At the r²SCAN+rVV10 level, BiGaRb2H2 in Imm2, orthorhombic shows a density of 4.83 g/cm³, an energy above competing phases of -20 meV/atom and a cohesive energy of 2.38 eV/atom.
At the r2SCAN meta-GGA level, Rh2CoH8 in P4/mmm, tetragonal shows a density of 6.56 g/cm³, a cohesive energy of 3.09 eV/atom and a states at Fermi level of 0.172 per eV per atom.
At the r²SCAN+rVV10 level, TlPo2 in I4/mmm shows a density of 8.64 g/cm³, an energy above competing phases of 61 meV/atom, a cohesive energy of 2.50 eV/atom and a states at Fermi level of 0.37 per eV per atom.
At the r²SCAN+rVV10 level, TaPdPt2 in Pmmn shows a density of 18.41 g/cm³, an energy above competing phases of -52 meV/atom, a cohesive energy of 6.99 eV/atom and a states at Fermi level of 0.40 per eV per atom.
At the r2SCAN meta-GGA level, alpha-aluminum hydride shows a density of 1.49 g/cm³, an energy above competing phases of -69 meV/atom and a cohesive energy of 2.72 eV/atom. Experimentally, AlH3 (R-3c) has a density of 1.477 g/cm³ (α) and a cohesive energy of 2.67 eV per atom.
According to r2SCAN meta-GGA, double perovskite NbDySr2O6 has a density of 6.21 g/cm³ and an energy above competing phases of -33 meV/atom.
According to r2SCAN meta-GGA, ordered Hf0.5Ti0.5O2 in Pnc2, orthorhombic has a density of 7.13 g/cm³ and a cohesive energy of 7.27 eV/atom. Experimentally, Hf0.5Ti0.5O2 (Pbcn) has a density of 7.21 g/cm³.
At the r²SCAN+rVV10 level, Ba4KAs3O in I4/mcm, tetragonal shows a density of 4.95 g/cm³ and a cohesive energy of 4.03 eV/atom.
At the r2SCAN meta-GGA level, NiSc2LiC4 in Immm, orthorhombic shows a density of 3.98 g/cm³, an energy above competing phases of 90 meV/atom, a cohesive energy of 5.89 eV/atom and a states at Fermi level of 0.18 per eV per atom.
According to r2SCAN meta-GGA, HgNa in Fd-3m, cubic has a density of 7.83 g/cm³, an energy above competing phases of 24 meV/atom, a cohesive energy of 1.01 eV/atom and a states at Fermi level of 0.37 per eV per atom.
At the r2SCAN meta-GGA level, La2CF in I41/amd, tetragonal shows a density of 6.53 g/cm³, an energy above competing phases of 85 meV/atom, a cohesive energy of 5.68 eV/atom and a states at Fermi level of 0.35 per eV per atom.
According to r2SCAN meta-GGA, AlScBr6 in C2, monoclinic has a density of 3.75 g/cm³, an energy above competing phases of 11 meV/atom and a cohesive energy of 3.55 eV/atom.
At the r2SCAN meta-GGA level, AcS3 in P63/m, hexagonal shows a density of 3.96 g/cm³, an energy above competing phases of 723 meV/atom and a cohesive energy of 4.00 eV/atom.
According to r2SCAN meta-GGA, Bi2Cu2Te in P-3m1, trigonal has a density of 8.06 g/cm³, an energy above competing phases of 91 meV/atom, a cohesive energy of 2.93 eV/atom and a states at Fermi level of 0.138 per eV per atom.
According to r²SCAN+D4, germanium diselenide (GeSe2) in Pna21, orthorhombic has a density of 4.72 g/cm³ and an energy above competing phases of 25 meV/atom. As measured, GeSe2 (amorphous) has a density of 4.22 g/cm³.
According to r2SCAN meta-GGA, Th3IrAl3Si2 in P-62m has a density of 8.96 g/cm³, a cohesive energy of 5.75 eV/atom and a states at Fermi level of 0.528 per eV per atom.
At the r²SCAN+rVV10 level, Tl2Ge2Se5 in C2/c, monoclinic shows a density of 6.06 g/cm³, an energy above competing phases of -15 meV/atom and a cohesive energy of 3.33 eV/atom. Measurements on it find a density of 6 g/cm³ (Tl4Ge4S10 type, X-ray density, X-ray diffraction).
According to r2SCAN meta-GGA, Sn3SeS2 in P21/c, monoclinic has a density of 5.21 g/cm³, an energy above competing phases of 3 meV/atom and a cohesive energy of 3.51 eV/atom.
At the r²SCAN+rVV10 level, ZrNaRbSe3 in C2/c, monoclinic shows a density of 4.01 g/cm³, an energy above competing phases of 34 meV/atom and a cohesive energy of 4.21 eV/atom.
At the r2SCAN meta-GGA level, UBa2N2S2 in I4/mmm, tetragonal shows a density of 6.45 g/cm³, an energy above competing phases of 146 meV/atom and a cohesive energy of 5.48 eV/atom.
According to r²SCAN+rVV10, GaRbSiF6 in F-43m, cubic has a density of 3.64 g/cm³, an energy above competing phases of 70 meV/atom and a cohesive energy of 4.60 eV/atom.
According to r2SCAN meta-GGA, TiCuSe2 in P3m1, trigonal has a density of 5.69 g/cm³, an energy above competing phases of 136 meV/atom, a cohesive energy of 4.25 eV/atom and a states at Fermi level of 0.11 per eV per atom.
At the r2SCAN meta-GGA level, ScIr3B in Pm-3m shows a density of 15.05 g/cm³, a cohesive energy of 7.02 eV/atom and a states at Fermi level of 0.42 per eV per atom.
According to GGA-PBEsol, Ag5Ge in R32, rhombohedral has a density of 10.14 g/cm³ and a states at Fermi level of 0.29 per eV per atom.
According to r2SCAN meta-GGA, Hg2OHCl in Cm, monoclinic has a density of 7.15 g/cm³, an energy above competing phases of 23 meV/atom and a cohesive energy of 2.15 eV/atom.
According to r2SCAN meta-GGA, TlRbBr4 in I41/a, tetragonal has a density of 4.31 g/cm³, an energy above competing phases of 7 meV/atom and a cohesive energy of 2.46 eV/atom.
At the r2SCAN meta-GGA level, lead chlorofluoride (PbClF) in F-43m, cubic shows a density of 6.19 g/cm³, an energy above competing phases of 231 meV/atom and a cohesive energy of 3.47 eV/atom. Measurements on PbClF (matlockite, P4/nmm) find a density of 7.12 g/cm³ (microbalance).
At the r²SCAN+D4 level, zirconium monochloride (ZrCl) in R-3m, rhombohedral shows a density of 4.57 g/cm³, an energy above competing phases of -60 meV/atom and a states at Fermi level of 0.22 per eV per atom.
At the r2SCAN meta-GGA level, Cd3Tb in P63/mmc, hexagonal shows a density of 8.88 g/cm³, an energy above competing phases of -21 meV/atom and a states at Fermi level of 0.47 per eV per atom.
At the r2SCAN meta-GGA level, BaNdO4B in R32, rhombohedral shows a density of 5.53 g/cm³ and an energy above competing phases of 0 meV/atom.
According to r2SCAN meta-GGA, cubic perovskite cesium calcium bromide has a density of 3.68 g/cm³, an energy above competing phases of -14 meV/atom and a cohesive energy of 3.61 eV/atom. As measured, CsCaBr3 (Pm-3m) has a density of 3.72 g/cm³ (Eu2+-doped).
According to r²SCAN+rVV10, CsPbClF2 in Cm has a density of 5.13 g/cm³, an energy above competing phases of 77 meV/atom and a cohesive energy of 3.81 eV/atom.